Simulation summary

| compound | space group | system | functional | remark | result | lab value |
|---|---|---|---|---|---|---|
| SnMgN2 | P3m1 | - | PET-OMat-S (machine-learned potential) | - | G_VRH 59.54 GPa; E_Hill 151.6 GPa; elastic tensor component C11 207.9 GPa; elastic tensor component C12 81.25 GPa; elastic tensor component C13 57.63 GPa; elastic tensor component C33 194.0 GPa | - |
| Co3RuSi8 | C2/m | at a pressure of 1.5 GPa | GGA-PBEsol | - | DOS within ~0.4 eV of EF 0.400 states/eV per atom | - |
| PdFe | Pm-3m | - | PET-OMat-S (machine-learned potential) | not the ground state | elastic tensor component C11 80.65 GPa; elastic tensor component C12 191.7 GPa; elastic tensor component C44 77.24 GPa | - |
| MoWGeSi3 | Cm | +2% (001) biaxial strain | GGA-PBEsol | - | maximum first-shell bond length around molybdenum 2.717 Å; lattice strain perpendicular to the (001) planes -0.928 % | - |
| WS2 | - | atomically thin sheet, in-plane strain: +1%, biaxial | GGA-PBEsol | - | E_strained − E_unstrained 2.712 meV/atom; average in-plane stress σ2D (+ tensile, − compressive) 1.583 N/m | - |
| Hf2Ti3C2N3 | Cm | - | GGA-PBEsol | - | ΔHf -1.56 eV per atom | - |
| Ta3MoC4 | Pm-3m | - | AM05 | - | Poisson's ratio (Voigt–Reuss–Hill average) 0.233; polycrystalline P-wave velocity 7.013 km/s; S-wave velocity of the polycrystalline material 4.136 km/s; Debye temperature ΘD from the average sound velocity 618.6 K | - |
| ordered Si3.5Ge0.5C3 | R3m | at a pressure of 4 GPa | rev-vdW-DF2 | - | V/N 11.7 A^3/atom | - |
| ZnFe6Ge | P2/m | - | LDA | - | net magnetic moment μ 1.70 μB per atom | - |
| ordered Sn0.5Ge0.5 | Fmmm | +2.4% [100]/[010] shear strain | r²SCAN | - | mean nearest-neighbour (NN) spacing 2.699 Å; min. Ge–1NN distance 2.578 Å; maximum first-shell bond length around germanium 2.820 Å | - |
| zinc-blende CdO | - | - | SevenNet-0 (machine-learned potential) | - | B0 88 GPa | CdO (monteponite, Fm-3m): bulk modulus 148 GPa (298 K, isothermal, K' fixed at 4) |
| Nb2TiVO8 | Cm | - | CHGNet 0.3.0 (machine-learned potential) | - | B0 126 GPa | - |
| CoNiGeSi | Pmmm | at 12 GPa | GGA-PBEsol | - | maximum first-shell bond length around germanium 2.418 Å; (V − V0)/V0 -5.273 % | - |
| ordered Sc0.8In0.2N | I4/m | -2.4% (100) biaxial strain | GGA-PBE | doubtful | E_strained − E_unstrained 18.25 meV/atom | - |
| zinc-blende InP | F-43m | - | GW (G0W0@PBE) | - | calculated direct gap Eg,dir 0.940 eV | band gap 1.3 eV (sphalerite) |
| TiCrN | P3m1 | on the lattice of TiWN | r²SCAN | doubtful | DOS within ~0.2 eV of EF 0.482 states/eV per atom; mean magnitude of the group velocity on the Fermi surface 3.256 10⁵ m/s | - |